DFT results

Compound & Symmetry & Theory & Result \\
\hline
orthorhombic Be1 O3 Si1 & Ibam, No. 72 & r²SCAN & density 2.69 g/cm³; energy above competing phases 28 meV/atom; cohesive energy 6.38 eV/atom \\
trigonal Ga1 Re1 Si1 & P3$_2$12, No. 153 & r²SCAN & computed least direct gap 0.64 eV \\
tetragonal Ba1 O4 Zn1 & I$\bar{4}$2d, No. 122 & r²SCAN & formation energy -1.34 eV per atom \\
orthorhombic Al1 Eu1 Ga1 S4 & Ama2, No. 40 & r2SCAN+U, with Eu²⁺ and U = 5 eV & position of the lowest empty 4f level by r2SCAN+U 11.1 eV; position of the highest filled 4f level by r2SCAN+U 0.5 eV \\
tetragonal Cs1 Li3 Te2 & P4/nmm, No. 129 & an optimally tuned hybrid (PBE-based, with a spin-orbit correction) & computed excess of the least direct gap over the band gap, by the optimally tuned hybrid 0.00 eV \\
monoclinic Mn1 Se2 Tl2 & C2/m, No. 12 & r2SCAN+rVV10 & largest atomic moment 4.07 μB; magnetisation 0.00 T; lead of parallel spins over the best other order -187 meV per magnetic atom \\
hexagonal Br1 La5 Pb3 & P6$_3$/mcm, No. 193 & GGA-PBE & density 7.88 g/cm³; energy above competing phases -61 meV/atom; cohesive energy 4.34 eV/atom; states at Fermi level 0.87 per eV per atom \\
orthorhombic Al3 Cu2 Mn3 Ni4 & Immm, No. 71 & GGA-PBE & net magnetic moment 0.97 μB per atom \\
monoclinic Li1 Na1 O3 Ti1 & C2/c, No. 15 & HSE & net magnetic moment 0.00 μB per atom \\
tetragonal Pt2 V1 W1 & P4/mmm, No. 123 & r²SCAN & net magnetic moment 0.15 μB per atom \\
rhombohedral F6 Ge1 Mn1 & R$\bar{3}$, No. 148 & r²SCAN & formation energy -2.79 eV per atom \\
monoclinic O4 Re1 Ru1 & Pc, No. 7 & r²SCAN & density 9.12 g/cm³; energy above competing phases 40 meV/atom; cohesive energy 5.64 eV/atom; states at Fermi level 0.23 per eV per atom \\